Task: estimate the PBE0 result for La on Zr's site next to Y on Zr's site in ZrSiO4 in I41/amd (remark: a lower state of La_Zr–Y_Zr(+1) may be missing).
Answer: pair binding energy (positive if bound) for (La_Zr–Y_Zr)⁺ from La_Zr⁺ + Y_Zr⁰ 0.26 eV